Calculated properties

Q: What does DD-RSH-CAM give for Cd1 O4 U1 (space group R-3m, rhombohedral)?
A: The theoretical band gap is 4.5 eV.

Q: What does SevenNet-0 (machine-learned potential) give for Ir1 Ru1 Sr1 (space group Imma, orthorhombic)?
A: The lowest optical phonon at the zone centre (negative if imaginary) is -155.1 cm⁻¹.

Task: estimate the rSCAN result for As1 Ga6 P2 Sb3 (space group P3m1, trigonal) (ε_biax = +2% in the (0001) plane).
Answer: volume 26 Å³/atom

Task: estimate the SOGGA result for CsAlSe2 (space group C2/c).
Answer: hole mass (harmonic mean over directions) 1.289 m_e, shear modulus (Hill average) 7.58 GPa, Young's modulus (Hill average) 19.38 GPa, Poisson's ratio (Hill average) 0.279 and longitudinal speed of sound in a polycrystal 2.477 km/s

Task: estimate the MACE-MPA-0 (machine-learned potential) result for Ag1 Au3 Bi4 O8 (space group R-3m, rhombohedral).
Answer: elastic constant C44 11.11 GPa, Poisson's ratio (Hill average) 0.387, longitudinal speed of sound in a polycrystal 3.357 km/s, transverse speed of sound in a polycrystal 1.441 km/s and elastic Debye temperature 182.4 K

Task: estimate the LDA result for As3 Bi1 Ga4 (space group P-43m, cubic) ([001], [110] shear strain component = +3%) (remark: doubtful: the k-mesh, or the interpolation on it, may be too coarse).
Answer: energy relative to the unstrained cell 2.781 meV/atom and shear stress 1.290 GPa

Task: estimate the r²SCAN result for Ba1 S3 Sr2 (space group C2/m, monoclinic) (remark: doubtful).
Answer: mean electron effective mass 0.43 m_e

Task: estimate the LDA result for C1 N1 Na1 O1 (space group R3m, rhombohedral) (ε_biax = +1.2% in the (0001) plane).
Answer: hole mass (harmonic mean over directions) 2.165 m_e, energy relative to the unstrained cell 0.551 meV/atom and mean in-plane stress, positive in tension 0.559 GPa

Task: estimate the HSE result for ordered Ba5N2Se0.5S1.5 (space group P1, triclinic).
Answer: density 4.780 g/cm³, mean distance to the nearest neighbour 2.694 Å, lattice constant a 7.986 Å, lattice constant b 8.002 Å, lattice constant c 10.13 Å and mean distance from the Ba site to its first shell of neighbours 3.052 Å

Q: What does r²SCAN give for ordered Si0.125Ge0.875 (space group P-4m2, tetragonal) (at 3 GPa) (remark: doubtful)?
A: The mean electron effective mass is 0.26 m_e.

Task: estimate the SCC-DFTB+LJ (tight binding) result for C22H32S4 (space group P-1, triclinic) (remark: doubtful).
Answer: hole mass (harmonic mean over directions) 3.279 m_e

Q: What does GGA-PBEsol give for Al2 C2 Cr1 Nb3 (space group P3m1, trigonal)?
A: The elastic constant C33 is 304.2 GPa, the elastic constant C44 is 147.7 GPa, the Poisson's ratio (Hill average) is 0.231, the longitudinal speed of sound in a polycrystal is 7.450 km/s, the transverse speed of sound in a polycrystal is 4.407 km/s and the elastic Debye temperature is 610.9 K.